Computed values

At the GGA-PBEsol level, rhombohedral HfTa2C2 (R-3m, No. 166) shows a mass density of 14.38 g/cm3, an energy relative to competing phases of -8 meV per atom and a density of states at the Fermi level of 0.19 per eV per atom.
According to r²SCAN, trigonal BaBPO5 (P3_221, No. 154) has an ion-clamped dielectric constant (r²SCAN) of 2.76.
At the r²SCAN level, AlPaCl8 (I-4) shows a formation enthalpy of -1.98 eV atom⁻¹.
At the r²SCAN level, a monoclinic Hf5Zr2N2(20-3) slab (C2/m, No. 12) shows a WF of 3.60 eV.
At the r2SCAN+rVV10 level, monoclinic K2Sr14Ge3Te9 (P2, No. 3) shows a volume per atom of 34.4 Å³/atom.
At the r2SCAN+rVV10 level, a monoclinic ordered Na0.5Li0.5NbTe2(11-2) slab (C2/m, No. 12) shows a surface energy of 0.55 J m-2.
According to r2SCAN+rVV10, trigonal Ca3AuI5 (P-3m1, No. 164) has a bulk modulus B_0 of 16 GPa.
According to r²SCAN, Ca12Hf5GeO24 (P2/m) has a volume per atom of 12.9 Å³/atom.